## monoclinic HfO₂, nearest-neighbor S_O–Lu_Hf pair
PBE0 results
remark: a level of Lu_Hf–S_O may be missing
complex binding energy (positive means attraction) for (Lu_Hf–S_O)⁺³ formed from Lu_Hf⁻¹ + S_O⁺⁴: 1.25 eV
complex binding energy (positive means attraction) for (Lu_Hf–S_O)⁺¹ formed from Lu_Hf⁻¹ + S_O⁺²: 0.76 eV
complex binding energy (positive means attraction) for (Lu_Hf–S_O)⁻¹ formed from Lu_Hf⁻¹ + S_O⁰: 0.19 eV